DFT results

r2SCAN+rVV10 on rescaled rev-vdW-DF2 geometries predicts that an interstitial N impurity in the subsurface of Rh(211) (stepped) (N adlayer at 5.6 at./nm² (4 at./cell), most weakly held atom buried at its energetically preferred site no more than 2.15 Å down, rest of the layer still on the surface) (remark: the same calculation in rev-vdW-DF2 missed its lab check on pure metals; the slab may have a lower magnetic state; reference state: metastable, as a structure with two adatoms bonded lies lower) has an energy relative to the N adatom of 0.76 eV.
rev-vdW-DF2 gives subsurface interstitial N under the Ru(10-10) surface (the most weakly bound atom of an adsorbed layer of 4.3 N atoms/nm² (3 per cell), with the others left on the surface, most stable site 2.15 to 4.3 Å deep) (remark: this method missed its lab check on pure metals) an energy relative to the N adatom of 2.37 eV.
RPBE on rescaled rev-vdW-DF2 geometries predicts that subsurface interstitial N under the Ni/Si-terminated NiSi(010) surface (axes b < a < c, the most weakly bound atom of an adsorbed layer of 10.4 N atoms/nm² (6 per cell), with the others left on the surface, most stable site up to 2.15 Å deep) (remark: the same calculation in rev-vdW-DF2 missed its lab check on pure metals; a host atom moved far off its site; metastable, as a structure with a displaced host atom lies lower) has an energy relative to the N adatom of 0.97 eV.
rev-vdW-DF2 predicts that N at a subsurface interstitial site of the Si/Ti-terminated TiSi(210) surface (axes b < c < a, the most weakly bound atom of an adsorbed layer of 5.1 N atoms/nm² (5 per cell), with the others left on the surface, most stable site up to 2.15 Å deep) (remark: this method missed its lab check on pure metals) has an energy relative to the N adatom of 0.29 eV.